Calculated properties

r²SCAN run on Y2Ti3O7S2 (space group Cmc2_1) finished: calculated smallest valence-to-conduction band separation at the same k-point = 1.18 eV, calculated band gap in the presence of spin-orbit coupling = 1.14 eV
HSEsol run on LaSb3S6 (space group P21/c) finished: calculated smallest valence-to-conduction band separation at the same k-point = 2.07 eV, calculated band gap in the presence of spin-orbit coupling = 2.01 eV, density ρ = 4.77 g cm⁻³, energy above the convex hull of competing phases = 14 meV per atom